{"formula": "clean Mo(110)", "case": "band of the in-plane vibration of H bonded to three Mo (mixed with the up-and-down vibration of H bonded to three Mo; the lower in wavenumber of 2 such; one mode per cell) at the reacting site before the step Et* + H* → C2H6 (earlier: C2H6 dissociates at a bond to H), simulation cell of 1.1 nm²", "xc": "r2SCAN+rVV10", "relative weight of the specified vibration in the band [%]": 79}
{"formula": "hexagonal La2O3", "sg": "P-3m1", "case": "N on O's site next to a vacancy of O, charge 0, spin 1/2, on the O site with 6 La at a mean 2.73 Å and the O site with 4 La at a mean 2.39 Å, about Cs symmetry, nucleus: La with 1 N at 2.33 Å and 5 O at 2.33 to 2.84 Å, 4.09 Å from the atom with the most spin, mean of 2 alike", "xc": "HSE06", "remark": "the isotropic part lacks core polarization", "¹³⁹La isotropic hyperfine coupling constant [MHz]": 108, "lanthanum-139 axial hyperfine parameter b (with A∥ = a + 2b) [MHz]": 18.4}
{"formula": "zinc-blende GaSb", "sg": "F-43m", "case": "vacancy of Sb next to interstitial H, charge 0, Cs symmetry, local vibrational mode: the 3rd highest of 3, a bend or wag of H across its bond to Ga", "xc": "r2SCAN", "fractional contribution of the defect's hydrogen atom to the kinetic energy of the mode": 0.98, "angle of the mode eigenvector to a ⟨111⟩ axis at the defect's hydrogen atom [degrees]": 19}
{"formula": "amorphous InGaZnO4", "case": "In atom (neighbours O at 2.13, 2.18, 2.20 and 2.33 Å; nearest metal Zn at 3.07 Å; 2.33 Å from the defect) with the most spin in its sphere at an O vacancy with one H 2.5 Å away (charge 0; as H on metal; the missing O was bonded to 2 In and 2 Zn; the metals nearest to the vacant site are In at 2.3 Å, Zn at 2.4 Å, Zn at 2.4 Å, In at 2.8 Å and Zn at 2.9 Å)", "xc": "r2SCAN", "remark": "a learned potential made the glass; it may ionize in a larger cell; this form is never the stable one in HSE06", "s-projected atomic spin population (PAW sphere) [electrons]": 0.161, "np↑ − np↓ within the atomic PAW sphere [electrons]": 0.026, "atomic d spin population ρd within the PAW radius [electrons]": 0.007}
{"formula": "amorphous In-Zn-O with In:Zn = 1:3", "case": "Zn atom (bonded to 4 O; 3.81 Å from the defect) at an O vacancy (charge +2; the missing O was bonded to 1 In and 3 Zn; nearest metals Zn at 2.4 Å, In at 2.4 Å, Zn at 2.5 Å, Zn at 2.7 Å and Zn at 2.9 Å)", "xc": "HSE06 on r2SCAN geometries", "remark": "such values missed their lab check; a learned potential made the glass; the sign means little, as η is near 1", "⁶⁷Zn quadrupole coupling C_Q (eQV_zz/h) [MHz]": -15.7}
{"formula": "O-adsorbed Ir(111) (θ = 5.2 O/nm², initially adsorbate-free surface)", "case": "removal of one surface atom as IrO2(g), cell area 0.76 nm²", "xc": "r2SCAN+rVV10", "remark": "not checked against measurements; an upper bound", "E_rem, lowest value among the sites found, any ligands sourced from the surface [eV]": 7.12}
{"formula": "amorphous indium gallium zinc oxide (In:Ga:Zn = 1:2:1 in atomic ratio) with interstitial hydrogen", "case": "N = 171 atoms, sample 8", "xc": "r2SCAN + transition-state theory", "remark": "a learned potential made the glass; not checked against measurements", "H/D diffusivity ratio, DH/DD, at 100 °C": 1.2, "H/D diffusivity ratio, DH/DD, at 200 °C": 1.2, "H/D diffusivity ratio, DH/DD, at 300 °C": 1.3, "H/D diffusivity ratio, DH/DD, at 400 °C": 1.3}
{"formula": "InP (F-43m) with Ca on 1.56% of the In sites (3.1×10²⁰ cm⁻³)", "case": "periodic array of neutral dopants, at the undoped r2SCAN+rVV10 lattice, no spin-orbit coupling", "xc": "LAK on r2SCAN geometries", "remark": "not checked against measurements", "Fermi energy below the valence band edge for jellium doping of the pure host to the same hole density [eV]": 0.105}
{"formula": "α-cristobalite SiO2 (101) with silanol number αOH = 4.9 nm⁻² (single silanols)", "case": "C atom (in C4H12NOSi; bonded to N and 3 C) of the adsorbed product of the step O-SiH2(NHtBu)* + OH → O-SiH(NHtBu)(OH)* + H (earlier: SiH2(NHtBu)2 binds at O-H and loses NHtBu as tBuNH2), adsorbate coverage of 0.61 per nm²", "xc": "PBEsol ΔSCF on r2SCAN+rVV10 geometries", "remark": "not checked against measurements; the product may have lower forms", "core-level C 1s binding-energy shift (relative to C bonded to N and 3 C in gaseous SiH2(NHtBu)2) [eV]": 0.18}
{"formula": "the product complex of the gas-phase ligand exchange TiI4 + Ga(CH3)3 → Ti(CH3)I3 + Ga(CH3)2I", "case": "singlet", "xc": "ωB97X-D3(BJ)", "distance between the Ga and I atoms that become bonded in the reaction [angstrom]": 2.66, "MBO of the Ga–I bond that forms in the reaction": 0.54}
{"formula": "Si(100)-(2×1), with one F on each dimer atom", "case": "N atom (in H8NSi3; bonded to 3 Si) of reacted trisilylamine (split into FH8NSi3 (with F from the slab, with no bond to the surface) and H (on Si)), coverage 0.85 per nm²", "xc": "r2SCAN ΔSCF on r2SCAN+rVV10 geometries", "remark": "not checked against measurements; other products may be lower", "XPS chemical shift of N 1s vs. N bonded to 3 Si in SiH3(NSi2H6)(g) [eV]": -0.18, "N 1s XPS shift due to initial-state effects, relative to N with 3 bonded Si neighbors in SiH3(NSi2H6) vapor [eV]": 0.99, "electronic relaxation part of the nitrogen 1s XPS shift, referenced to N attached to 3 Si in SiH3(NSi2H6) vapour [eV]": -1.17}
{"formula": "NbN/o-Hf0.5Zr0.5O2/NbN stack in short circuit ((001)-oriented Pca2_1 film, Nb-terminated (111) electrodes)", "case": "NaCl-type NbN strained onto a cation-ordered film of 8 cation planes, sharp-interface monodomain model, polarization relative to the cubic CaF₂-type structure", "xc": "r2SCAN+rVV10", "remark": "not checked against measurements; an electrode reconstructed", "electric field in the film perpendicular to the interfaces (positive in the polarisation direction) [MV/cm]": -3.3}
{"formula": "ZrSiO4", "sg": "I41/amd", "case": "La on Zr's site next to a vacancy of O, charge 0, spin 1/2, about Cs symmetry, nucleus: O with 1 Si at 1.61 Å and 2 Zr at 2.15 to 2.31 Å, 1.61 Å from the atom with the most spin, mean of 2 alike", "xc": "HSE06", "remark": "this charge is never the stable one", "Np↑ − Np↓ in the atom's PAW sphere [electrons]": 0.045}
{"formula": "terbium-doped Hf0.5Zr0.5O2, monoclinic P21/c polymorph, 12.5% cation-site substitution, 3.12% of O sites vacant as compensation", "case": "relaxed lattice parameters and positions (zero stress), one Hf14Zr14Tb4O62 SQS, no configurational averaging", "xc": "r2SCAN+rVV10", "remark": "not checked against measurements", "E − E_Pca2_1 [meV per formula unit]": -12.4}
{"formula": "tantalum at the coincidence-lattice interface of rhodium (111) with the (0001) face of β-phase Si3N4", "case": "one solute atom per 1.56 nm², with Si3N4 strained 2% and 2% to fit a 25:3 surface-cell match at 30° rotation", "xc": "r2SCAN", "remark": "this method missed its lab check; an idealized interface, with no sites tried inside the Si3N4; the host has moments that may be an artifact; the fracture surfaces are metastable", "ΔW_sep per solute atom (Rice-Wang), solute on the Rh fracture surface, negative for embrittlement [eV]": 0.08, "ΔW_sep per unit area, solute staying with the Rh slab on separation [J m-2]": 0.01}
{"formula": "3C-silicon carbide", "case": "Cr incorporated on the Si sublattice (Cr_Si), 3C polytype, charge +1, spin 1/2, about D2d symmetry, nucleus: Si with 4 C at 1.88 to 1.92 Å, 3.09 Å from the atom with the most spin, mean of 4 alike", "xc": "r2SCAN on HSE06 geometries", "remark": "the isotropic part lacks core polarization", "A_iso(²⁹Si) [MHz]": -5.37, "axial component b of the ²⁹Si hyperfine tensor (A∥ = a + 2b) [MHz]": 0.87}
{"formula": "amorphous Ga-Zn oxide (Ga:Zn = 5:1)", "case": "Ga atom (bonded to 4 O; 3.59 Å from the defect) at an O vacancy holding one H (charge -1; as H on metal; the missing O was bonded to 3 Ga and 1 Zn; nearest metals Ga at 1.6 Å, Ga at 1.7 Å, Ga at 2.3 Å, Zn at 2.6 Å and Ga at 3.4 Å)", "xc": "HSE06 on r2SCAN geometries", "remark": "such values missed their lab check; a learned potential made the glass; metals trap two of the electrons", "NQCC C_Q for Ga-71 [MHz]": 32.0}
{"formula": "ferroelectric lithium niobate", "case": "Cu incorporated on the Nb sublattice (Cu_Nb)", "xc": "HSE06", "Cu–O nearest-neighbour bond length for charge +3 [angstrom]": 1.80, "off-centre displacement of the Cu atom at charge +3 [angstrom]": 0.82, "Cu–O nearest-neighbour bond length for charge +1 [angstrom]": 1.87, "off-centre displacement of the Cu atom at charge +1 [angstrom]": 0.55, "Cu–O nearest-neighbour bond length for charge -2 [angstrom]": 1.95, "off-centre displacement of the Cu atom at charge -2 [angstrom]": 0.08}
{"formula": "t-phase Hf0.5Zr0.5O2 (P42/nmc) with 18.8% Pr (cation-site basis) and 4.69% compensating O vacancies (O-site basis)", "case": "relaxed lattice parameters and positions (zero stress), one Hf13Zr13Pr6O61 SQS, no configurational averaging", "xc": "HSE06", "remark": "the same calculation in r2SCAN+rVV10 missed its lab check; the tetragonal cell is distorted, and is tetragonal only on average; the cell is held, and may deform if free; nearer to cubic than to tetragonal", "⟨ε^S⟩, static relative permittivity": 28.9, "smallest principal component of the clamped static dielectric tensor": 26.0, "middle principal static relative permittivity at fixed strain": 28.6, "greatest principal value of the static relative permittivity tensor at zero strain change": 31.9}
{"formula": "monoclinic zirconia", "sg": "P2_1/c", "case": "Tc incorporated on the Zr sublattice (Tc_Zr), charge +2, spin 1/2, about C1 symmetry, nucleus: O with 1 Tc at 1.99 Å and 3 Zr at 2.24 to 2.44 Å, 1.99 Å from the atom with the most spin", "xc": "DD-PBE0 on HSE06 geometries", "Fermi contact hyperfine coupling a_iso of ¹⁷O [MHz]": -2.31, "axial component of the ¹⁷O hyperfine tensor, (A∥ − A_iso)/2 [MHz]": -9.89, "¹⁷O quadrupole coupling constant [MHz]": -5.36, "Voronoi atomic spin population ρ [electrons]": 0.043}
{"formula": "amorphous In-Ga-O with In:Ga = 3:1", "case": "In atom (neighbours O at 2.06, 2.09, 2.18, 2.24 and 2.28 Å; nearest metal Ga at 3.03 Å; 2.2 Å from the defect) at an O vacancy with one H 3.9 Å away (charge 0; as H on metal; the missing O was bonded to 1 In and 2 Ga; the metals nearest to the vacant site are Ga at 1.4 Å, In at 2.2 Å, In at 2.5 Å, In at 2.6 Å and In at 3.6 Å)", "xc": "r2SCAN", "remark": "not checked against measurements; a learned potential made the glass; this method's Ga and In couplings were 30 to 70% too small in two measured radicals; the isotropic part lacks core polarization; this form is never the stable one in HSE06", "¹¹⁵In isotropic hyperfine coupling constant [MHz]": 456, "principal hyperfine parameter Aii of ¹¹⁵In (smallest in magnitude) [MHz]": 431, "¹¹⁵In hyperfine coupling tensor principal component (intermediate in magnitude) [MHz]": 432, "A_max(¹¹⁵In) (hyperfine principal value of largest magnitude) [MHz]": 505}
{"formula": "monoclinic gallium oxide", "case": "Na incorporated on the Ga sublattice (Na_Ga), octahedral Ga site, -2 charge state", "xc": "PBEsol (partly with r2SCAN force constants) + T-matrix", "remark": "not checked against measurements; the defect's scattering is probably a little low; a charged defect's resonance can depend on the cell's size", "lowest resonant phonon-scattering frequency, sharp or broad, from the scattering phase shifts [THz]": 5.1}
{"formula": "unpassivated Cu2O(111) surface", "case": "reaction CuCl(NH3)* + H* (on O) → Cu vacancy holding 1 H + CuCl(NH3)(g) at a top Cu atom (originally bonded to 1 O), cell area 1.24 nm²", "xc": "r2SCAN+rVV10", "remark": "not checked against measurements; a state may be metastable; its electronic state is in doubt", "E_des of the etch product [eV]": 2.42}
{"formula": "hydroxylated (-111) face of monoclinic-phase HfO2 bearing 2.3 terminal and 2.3 bridging OH groups per square nanometer", "case": "Ti atom (bonded to 4 F, and to 2 O of the surface) of intact adsorbed TiF4, adsorbate coverage of 0.76 per nm²", "xc": "r2SCAN ΔSCF on r2SCAN+rVV10 geometries", "remark": "not checked against measurements; less sure for a transition metal in a compound", "Ti 2p3/2 XPS shift due to initial-state effects, relative to Ti with 4 bonded F neighbors in TiF4 vapor [eV]": -0.48}